Calculated properties

Formula; Case; Method; Remark; Result
a-InGaZnO4 (cooling rate 270 K/ps); "O atom (bonded to 2 In and 1 Ga; 3.79 Å from the defect) at interstitial H (charge -1; as a hydroxyl; nearest metals Zn at 2.6 Å, In at 2.7 Å, In at 2.7 Å, In at 2.7 Å and In at 2.9 Å)"; LAK on r2SCAN geometries; "such values missed their lab check; a learned potential made the glass; it may ionize in a larger cell; metals trap two of the electrons, and in HSE06 such forms are almost never as stable as charge +1"; ¹⁷O quadrupole coupling C_Q (eQV_zz/h) 4.20 MHz
amorphous In-Ga oxide (In:Ga = 3:1); "O atom (bonded to 2 In and 1 Ga; 3.66 Å from the defect) at an O vacancy (charge 0; the missing O was bonded to 3 In; nearest metals In at 1.8 Å, In at 2.2 Å, In at 2.3 Å, In at 2.8 Å and Ga at 3.8 Å)"; DFT-r2SCAN; "such values missed their lab check; a learned potential made the glass"; "¹⁷O quadrupole coupling C_Q (eQV_zz/h) 2.87 MHz; EFG asymmetry parameter η 0.77"
amorphous In-Ga-Zn oxide (In:Ga:Zn = 2:2:1); "O atom (bonded to 2 In and 1 Ga; 2.99 Å from the defect) at interstitial H (charge -1; as H on metal; nearest metals Ga at 1.8 Å, In at 1.9 Å, Ga at 2.8 Å, In at 3.1 Å and In at 3.3 Å)"; HSE06 on r2SCAN geometries; "such values missed their lab check; a learned potential made the glass; usually not the lowest form at this charge"; ¹⁷O quadrupole coupling C_Q (eQV_zz/h) 5.15 MHz
amorphous phase of In-Ga-Zn-O with 3:1:2 cation stoichiometry; O atom (bonded to 3 In at 2.04 to 2.36 Å), pristine structure from quench run 2; r2SCAN with semicore states; "such values missed their lab check; a learned potential made the glass"; ¹⁷O quadrupole coupling C_Q (eQV_zz/h) 5.12 MHz
amorphous In-Zn mixed oxide with a molar In-to-Zn ratio of 1:1; O atom (bonded to 3 In and 1 Zn at 2.03 to 2.38 Å), pristine structure from quench run 3; HSE06 on r2SCAN geometries; "such values missed their lab check; a learned potential made the glass"; ¹⁷O quadrupole coupling C_Q (eQV_zz/h) 2.40 MHz
amorphous phase of In-Ga-Zn-O with 2:1:1 cation stoichiometry; "O atom (bonded to 2 In and 1 Zn; to 3 In and 1 Zn without the defect; 3.43 Å from the defect) at interstitial H (charge -1; as a hydroxyl; nearest metals Ga at 2.4 Å, In at 2.5 Å, In at 2.6 Å, Zn at 2.7 Å and In at 3.0 Å)"; LAK on r2SCAN geometries; "such values missed their lab check; a learned potential made the glass; it may ionize in a larger cell; metals trap two of the electrons, and in HSE06 such forms are almost never as stable as charge +1"; ¹⁷O quadrupole coupling C_Q (eQV_zz/h) -2.92 MHz